Simulation summary

| formula | symmetry | functional | result |
|---|---|---|---|
| HfTaCoNi | Amm2, #38 | HSE06 | density of states within about 0.2 eV of the Fermi level 0.303 states/eV per atom; mean Fermi velocity 4.214 10⁵ m/s; shear modulus (Hill average) 79.16 GPa; Young's modulus (Hill average) 210.0 GPa; Poisson's ratio (Hill average) 0.327; longitudinal speed of sound in a polycrystal 4.811 km/s |
| PtNi2Al3 | P4/mmm, #123 | LDA | density of states within about 0.2 eV of the Fermi level 0.379 states/eV per atom |